r²SCAN on HSE06 geometries predicts that technetium on the gallium site in beta-gallia (charge +3, spin 1/2, on the Ga site with 4 O at a mean 1.84 Å, about Cs symmetry, nucleus: O with 1 Tc at 1.73 Å and 2 Ga at 2.19 to 2.20 Å, 1.73 Å from the atom with the most spin) has a ¹⁷O quadrupole coupling constant of 4.19 MHz and an atomic spin population (Voronoi partitioning) of 0.074 electrons.

LC-ωPBE-D3(BJ)/SMD//B3LYP-D4 predicts that the aqueous cleavage of the Si-Si bond of Si(OH)3-SiH2PH2 (a cluster model of phosphorus-doped silicon) by water (3 additional explicit water molecules, pure water, associative mechanism) (remark: this method missed its lab check; the change with temperature is unreliable) has a decadic logarithm of the Eyring–Polanyi rate per bond in s⁻¹ at 80 °C in neat water of -4.9 and a decadic logarithm of the Eyring–Polanyi rate per bond in s⁻¹ at 160 °C in neat water of -3.4.